N7Sc6Y (Immm), O_N center (site 4 of 4), substitution level 1/14 by LDA (remark: doubtful: it includes the strain energy of another functional's geometry) => ΔE_sub -3.2 eV
C8Si7W (Pm), Ge_C center (site 2 of 8), substitution level 1/16 by PBEsol => ΔE_sub 3.8 eV
Pb4Se2Sn3Te5 (Cm), Sb_Pb center (site 4 of 4), substitution level 1/12 by LDA => ΔE_sub 1.1 eV
GeSi3VW (Amm2), Hf_W center, substitution level 1/6 by HSE06 => ΔE_sub 0.5 eV
CoRuTaZn (F-43m), Fe_Ru center, substitution level 1/8 by BEEF-vdW => ΔE_sub 0.6 eV
Al5As4Ga3Sb4 (R3m), Si_Sb center (site 4 of 4), substitution level 1/12 by r2SCAN+rVV10 (remark: doubtful: it includes the strain energy of another functional's geometry) => ΔE_sub 1.1 eV
TiS2 (I41/amd), Se substituting for S, 1 in 32 by SevenNet-l3i5 (machine-learned potential) => ΔE_sub 0.3 eV
Au2GaSrZn (I-4m2), In_Ga center, substitution level 1/5 by HSE06 => ΔE_sub 0.1 eV
cubic Laves phase Co2Yb, Al_Co center, substitution level 1/16 by PBEsol (remark: doubtful) => ΔE_sub -0.8 eV
mitrofanovite Pt3Te4 (R-3m), S_Te center (site 1 of 2), substitution level 1/16 by r2SCAN => ΔE_sub 0.3 eV
Nb2W2SeTe7 (P3m1), Sb substituting for Te (site 6 of 7), 1 in 21 by r2SCAN+rVV10 => ΔE_sub 1.4 eV
titanite-type CaGe2O5 (C2/c), vanadium dopant on a Ca site, substitution level 1/4 by vdW-DF2 (remark: doubtful: it includes the strain energy of another functional's geometry) => ΔE_sub 4.2 eV
Si4C3Ge (Amm2), As substituting for Ge, 1 in 4 by r2SCAN => ΔE_sub -0.6 eV
La2PdCu3As4 (C222), Au substituting for Cu (4-fold site), 1 in 9 by r2SCAN+SOC (remark: doubtful: it includes the strain energy of another functional's geometry) => ΔE_sub 0.1 eV
Mo5W3 (Pmm2), vanadium dopant on a Mo site (site 3 of 5), substitution level 1/20 by PBEsol => ΔE_sub -0.5 eV
LaRh6Sn4 (P-6m2), Sb_Sn center (9-fold site), substitution level 1/12 by r2SCAN => ΔE_sub -0.4 eV
ZrCuAl2 (C2/m), Nb substituting for Zr (16-fold site), 1 in 9 by r2SCAN => ΔE_sub 0.5 eV
BiNSr3 (Pm-3m), P_N center, substitution level 1/7 by r2SCAN+D3(BJ)-ATM => ΔE_sub 0.2 eV
Ba3Ga3Si2NbO14 (P321), Sb substituting for Si, 1 in 4 by PBEsol => ΔE_sub 6.8 eV
TaNbW2C3 (R3m), Si substituting for C (site 3 of 3), 1 in 12 by r2SCAN+SOC (remark: doubtful: it includes the strain energy of another functional's geometry) => ΔE_sub 3.1 eV
Se5SnTe5Zr4 (P3m1), As_Te center (site 5 of 5), substitution level 1/15 by rVV10 => ΔE_sub 1.1 eV
CdP2Si (I-42d), Mn_Si center, substitution level 1/10 by LDA (remark: doubtful: it includes the strain energy of another functional's geometry) => ΔE_sub 1.5 eV
RuPtNiAl3 (P4mm), Pb substituting for Pt, 1 in 4 by vdW-DF2 (remark: doubtful: it includes the strain energy of another functional's geometry) => ΔE_sub 4.6 eV
wurtzite InN, F_N center, substitution level 1/18 by PET-MAD-S 1.6 (machine-learned potential) => ΔE_sub -2.6 eV
Ba2Cu3MgSb4 (C222), Au_Cu center (4-fold site), substitution level 1/9 by PET-MAD-S 1.6 (machine-learned potential) => ΔE_sub -0.5 eV
Au2CaCuIn3Y2 (Cm), Li_Au center, substitution level 1/6 by SevenNet-l3i5 (machine-learned potential) => ΔE_sub 1.3 eV
RhSn (P-3m1), Cu substituting for Rh, 1 in 18 by MACE-MPA-0 (machine-learned potential) => ΔE_sub 1.0 eV
Hg3MgSe4 (I-42m), In_Hg center (site 1 of 2), substitution level 1/12 by r2SCAN => ΔE_sub -0.6 eV
Mn3FeAl4 (P4/mmm), Os substituting for Fe, 1 in 4 by PBEsol => ΔE_sub 0.3 eV
FeSb2Se4 (P-1), P_Se center (site 2 of 4), substitution level 1/16 by PBEsol (remark: not the ground state; doubtful) => ΔE_sub -0.1 eV
MgO2 (Pa-3), Au_Mg center, substitution level 1/16 by optB86b-vdW (remark: doubtful: it includes the strain energy of another functional's geometry) => ΔE_sub 7.9 eV
α-AuTi, Hf_Au center, substitution level 1/16 by HSE06 => ΔE_sub 1.8 eV